Computed values

r²SCAN+rVV10 predicts that AgGaGeSe4 [I-4] (at 300 K) has a median free path ℓ of the phonons that carry heat of 63 nm, a median vg of heat-carrying phonons of 1.7 km/s and a median phonon scattering time for heat-carrying modes of 32 ps.